Calculated properties

Compound & System & Functional & Remark & Ionization potential (IP) [eV] \\
\hline
GeSb2Te4 & sheet & HSE06@PBE & doubtful & 4.70 \\
Sc2SeTe2 & two-dimensional (2D) nanosheet, in-plane uniaxial ε = +2%, ⊥ shortest lattice translation & optB88-vdW & doubtful & 5.19 \\
Sb4Se3Te3 & two-dimensional (2D) nanosheet, uniaxial ε = +1.5% along the shortest lattice translation & HSE06@PBE & - & 5.46 \\
CaH4CdO4 & sheet & DFT (r2SCAN) & - & 4.88 \\
In4TeSeS2 & two-dimensional (2D) nanosheet, in-plane uniaxial ε = +2%, ⊥ shortest lattice translation, other dimensions kept constant & DFT (r2SCAN) & doubtful & 6.16 \\
WMoSe4 & sheet, +2% biaxial strain in its plane & WC & - & 5.35 \\
Al4Se3S & two-dimensional (2D) nanosheet & DFT (PBE) & - & 5.91 \\
Sn3SSe5 & two-dimensional (2D) nanosheet, strained +1% along both in-plane axes & revPBE & doubtful & 5.91 \\